When the etch step (*O)2SiF2 + HF(g) → (*O)SiF3 + *OH (HF breaking the Si-O back bond; once the site has reacted with 1 HF) on α-quartz SiO2(10-10) with 7.6 vicinal silanols per nm² (1.31 nm² cell) is calculated with r2SCAN+rVV10, the ZPE correction to the activation energy from the adsorbed state is -0.07 eV, the ΔZPE (separated reactants → TS) is 0.01 eV, the ZPE correction to the reactant adsorption energy is 0.08 eV and the ZPE(product) − ZPE(separated reactants) is 0.10 eV.